First-principles data

DFT-LDA gives orthorhombic Mo2CSi(1 0 0) (No. 31) (slab thickness = 6.0 Å) (remark: doubtful: it includes the strain energy of another functional's geometry) an E_surf of 3.1 J m⁻².
PBEsol+U predicts that monoclinic WTiO4(0 0 1) (No. 14) (slab thickness = 9.9 Å) (remark: doubtful: it includes the strain energy of another functional's geometry) has an E_surf of 1.0 J m⁻².
PET-OMat-S+D3(BJ) (machine-learned potential) gives trigonal Hg2ZnS2Se(11-20) (No. 156) (slab thickness = 10.4 Å) an E_surf of 0.3 J m⁻².
LDA (VWN) gives CsCl-type LuAu(1 1 0) (slab thickness = 14.8 Å) (remark: doubtful: it includes the strain energy of another functional's geometry) an E_surf of 1.3 J m⁻².
DFT (PBEsol) gives monoclinic Ti5C2N3(1 0 0) (No. 12) (slab thickness = 4.4 Å) (remark: doubtful: it includes the strain energy of another functional's geometry) an E_surf of 4.5 J m⁻².
DFT (PBEsol) predicts that the (10-11) surface of ThAg2 (P6/mmm) (10.3 Å film) has an E_surf of 1.2 J m⁻².
MACE-MPA-0 (machine-learned potential) predicts that CrB-type NbB(0 0 1) (No. 63) (slab thickness = 9.5 Å) has an E_surf of 2.9 J m⁻².
vdW-DF2 gives tetragonal V2N(1 1 0) (No. 141) (slab thickness = 5.6 Å) an E_surf of 2.5 J m⁻².
DFT (PBEsol) predicts that orthorhombic Mg3NiC4(0 1 0) (No. 71) (slab thickness = 10.8 Å) has an E_surf of 1.3 J m⁻².
PET-MAD-S 1.6 (machine-learned potential) gives trigonal Zn3SeTe2(11-20) (No. 156) (slab thickness = 8.4 Å) an E_surf of 0.3 J m⁻².
PET-MAD-S 1.6 (machine-learned potential) predicts that thortveitite-type Cd2V2O7(1 1 0) (slab thickness = 11.1 Å) has an E_surf of 0.5 J m⁻².
PET-OMAD-S (machine-learned potential) predicts that rhombohedral InGaAl2P4(11-20) (No. 160) (slab thickness = 9.8 Å) has an E_surf of 0.9 J m⁻².
WC gives trigonal Na2LiF3(10-10) (No. 164) (slab thickness = 8.2 Å) an E_surf of 0.8 J m⁻².
DFT (PBE) gives beta-TaNO(0 0 1) (No. 14) (slab thickness = 5.2 Å) an E_surf of 1.3 J m⁻².
MACE-MPA-0 (machine-learned potential) gives CrB-type VB(0 0 1) (No. 63) (slab thickness = 8.9 Å) an E_surf of 3.9 J m⁻².
PBE+rVV10L predicts that hexagonal In(10-10) (No. 194) (slab thickness = 11.4 Å) (remark: doubtful: it includes the strain energy of another functional's geometry) has an E_surf of 0.5 J m⁻². In experiments on In (I4/mmm), the mean surface energy is 0.6 J/m².
PET-MAD-S 1.6 (machine-learned potential) gives monoclinic Sr2MgB2O6(1 0 0) (No. 12) (slab thickness = 3.9 Å) an E_surf of 1.2 J m⁻².
PET-OMat-S (machine-learned potential) predicts that the (010) surface of WMo (Imma) (6.7 Å film) has an E_surf of 3.0 J m⁻².
SevenNet-l3i5 (machine-learned potential) gives monoclinic NaNiO2(1 0 0) (slab thickness = 7.5 Å) an E_surf of 1.1 J m⁻².
DFT (PBEsol) predicts that orthorhombic PdNiInSb(1 0 0) (No. 31) (slab thickness = 5.5 Å) has an E_surf of 1.2 J m⁻².
DFT (PBEsol) predicts that monoclinic TaAs2(1 1 0) (No. 12) (slab thickness = 9.3 Å) has an E_surf of 1.6 J m⁻².
DFT-LDA gives rhombohedral CoAl(10-10) (No. 166) (slab thickness = 6.3 Å) (remark: doubtful: it includes the strain energy of another functional's geometry) an E_surf of 1.7 J m⁻².
PET-OMat-S (machine-learned potential) predicts that tetragonal LaNi2Ge2(1 0 0) (No. 139) (slab thickness = 4.2 Å) has an E_surf of 1.1 J m⁻².
DFT (PBE) gives monoclinic Pd2Ni3(1 0 0) (No. 12) (slab thickness = 3.7 Å) an E_surf of 1.8 J m⁻².